Simulation summary

At the r²SCAN+rVV10 level, Sb₂SeSr₄ (Pbam) shows a volume of 37.3 A^3/atom.
At the Meep, on r²SCAN with the gap of HSE06 level, Ba₃Ge₂N₆Sr₂ (C2/c) shows an extinction ratio of the wire grid at 193 nm of 40.6 dB and a wire-grid polarizer transmittance at 193 nm of 26 %.
According to r²SCAN+U, FeMg₄O₅ (P2₁/m) has a calculated minimum vertical gap between the valence and conduction bands of 1.81 eV.
According to harmonic phonons in HSE06 (as a correction to r²SCAN's), B₂HfO₅ (I4₁/amd) has a highest Γ-point phonon frequency without LO-TO splitting (HSE06) of 1550 cm-1, a wavenumber of the largest imaginary mode at the HSE06 level (written as negative, 0 if absent) of -108 cm-1, a HSE06 frequency of the softest zone-centre optic mode (negative when imaginary) of -105 cm-1, a wavenumber of the softest cell-doubling phonon with the HSE06 hybrid functional (negative when imaginary) of -108 cm-1 and an upper limit of the HSE06 phonon spectrum of 1715 cm-1.
According to r2SCAN, Ga₂Mg₃Sr (P6/mmm) has a hyperbolic window width ΔE of 0.00 eV, a C* value in CIELAB colour space of 4, a CIELAB lightness of 85, an a* (CIE 1976 L*a*b*) of 2, a colour coordinate b* of 4 and a minimum principal-axis plasma energy ħω_p,min of 5.06 eV.
At the r2SCAN level, a BaCd₃LiSb₄Y(101) slab (P2₁/m) shows a surface energy per unit area of 0.35 J/m2.
According to r²SCAN+rVV10, AlLiN₄ (Pmn2₁) has a ρ of 2.35 g/cm^3, an E_hull (compound itself excluded from the hull) of 122 meV per atom and an E_coh of 4.70 eV/atom.
At the r²SCAN+rVV10 level, AcMg2Bi2 (P-3m1) shows a shear modulus G of 19 GPa and an E of 49 GPa.
At the r2SCAN level, CaCrF₃LaO₄ (Cc) shows a ρ of 4.22 g/cm^3, an E_hull (compound itself excluded from the hull) of 99 meV per atom and an E_coh of 5.57 eV/atom.
At the HSE06+D3 level, SbSiSe3 (P-31m) shows a calculated minimum vertical gap between the valence and conduction bands of 0.79 eV, a ρ of 5.17 g/cm^3 and an E_hull (compound itself excluded from the hull) of 37 meV per atom.
At the r2SCAN level, Co3Mn10N13 (C2/m) shows a ρ of 6.57 g/cm^3, an E_hull (compound itself excluded from the hull) of 48 meV per atom, an E_coh of 4.59 eV/atom and a D(EF) of 0.23 per eV per atom.
At the r2SCAN level, Ti4GaN2 (Cmcm) shows a formation energy per atom of -1.38 eV/atom.